compound; system; method; remark; result
TiN(111) with a full monolayer of O at the next-layer N lattice sites and 1/3 ML H bonded to O; reaction O-H* + Hf(MeCp)2Me2 → O-Hf(MeCp)2Me* + CH4 (Hf(MeCp)2Me2 = dimethylbis(methylcyclopentadienyl)hafnium), 1.62 nm² surface unit cell; r2SCAN+rVV10; -; "Bader charge on the reacting H atom in the transition state 0.44 e; Bader charge on the reacting Hf atom in the transition state 2.16 e; Bader charge on the reacting C atom in the transition state -0.54 e"
OH-terminated amorphous HfO2 (6.7 OH nm⁻²); "reaction O-H* + HfCl4 → O-HfCl3* + HCl at a full inhibitor layer of benzotriazole (bound by benzotriazole + OH* → C6H4N3* + H2O; 4.2 per nm²), less one molecule per cell,, 1.19 nm² surface unit cell"; r2SCAN+rVV10; "an unconfirmed saddle; one patch of a glass that a learned potential made"; "Bader charge on the reacting H atom in the transition state 0.44 e; Bader charge on the reacting Hf atom in the transition state 2.54 e; Bader charge on the reacting Cl atom in the transition state -0.44 e"
bare TiC(100) slab; "reaction Hf(NMe2)4 → C8H23HfN4* + H* (by C-H scission; Hf(NMe2)4 = tetrakis(dimethylamido)hafnium), 1.21 nm² surface unit cell"; r2SCAN+rVV10; -; Bader charge on the reacting H atom in the transition state 0.10 e
disordered RuO2 on Ru(0001) with an OH density of 3.8 nm⁻² (ruthenium native-oxide model); "reaction O-H* + Ru(EtCp)2 → O-Ru(EtCp)* + EtCpH (Ru(EtCp)2 = bis(ethylcyclopentadienyl)ruthenium) at a full inhibitor layer of acetic acid (bound by AcOH + OH* → C2H3O2* + H2O; 3.8 per nm²), less one molecule per cell,, 1.57 nm² surface unit cell"; r2SCAN+rVV10; "one patch of a glass that a learned potential made; the reference layer relaxed to a lower form"; "Bader charge on the reacting H atom in the transition state 0.43 e; Bader charge on the reacting Ru atom in the transition state 0.97 e; Bader charge on the reacting C atom in the transition state -0.17 e"
amorphous Si3N4, surface groups: 4.3 NH2/nm² + 4.3 NH/nm²; reaction N-H* + Mn(iPr-amd)2 → N-Mn(iPr-amd)* + HiPr-amd (Mn(iPr-amd)2 = bis(N,N'-diisopropylacetamidinato)manganese), 2.33 nm² surface unit cell; r2SCAN+rVV10; "one patch of a glass that a learned potential made; the slab has a lower form"; "Bader charge on the reacting H atom in the transition state 0.51 e; Bader charge on the reacting Mn atom in the transition state 1.43 e"
bare W(110); "reaction [C6H5N]H* + Ta(NMe2)5 → [C6H5N]Ta(NMe2)4* + HNMe2 (Ta(NMe2)5 = pentakis(dimethylamido)tantalum) at a full inhibitor layer of aniline (bound by aniline → C6H6N* + ½ H2; 2.7 per nm²), 1.48 nm² cell"; r2SCAN+rVV10; -; "Bader charge on the reacting H atom in the transition state 0.48 e; Bader charge on the reacting Ta atom in the transition state 2.72 e"
clean Co(0001); "reaction C4H10O3P* + H2O → BuPO3H2 + OH* at a full inhibitor layer of butylphosphonic acid (bound by BuPO3H2 → PC4H10O3* + ½ H2; 5.4 per nm²), 1.47 nm² surface unit cell"; r2SCAN+rVV10; a structure isn't fully relaxed; Bader charge on the reacting H atom in the transition state 0.65 e
bare Ru(0001); "reaction [C8H18O3P]H* + Ru(EtCp)2 → [C8H18O3P]Ru(EtCp)* + EtCpH (Ru(EtCp)2 = bis(ethylcyclopentadienyl)ruthenium) at a full inhibitor layer of octylphosphonic acid (bound by OctPO3H2 → PC8H18O3* + ½ H2; 5.7 per nm²), less one molecule per cell,, 1.57 nm² cell"; r2SCAN+rVV10; "an inhibitor lifts off the surface, over an unknown barrier; an unconfirmed saddle; the reference layer relaxed to a lower form"; "Bader charge on the reacting H atom in the transition state 0.48 e; Bader charge on the reacting O atom in the transition state -1.43 e; Bader charge on the reacting Ru atom in the transition state 0.76 e; Bader charge on the reacting C atom in the transition state -0.20 e"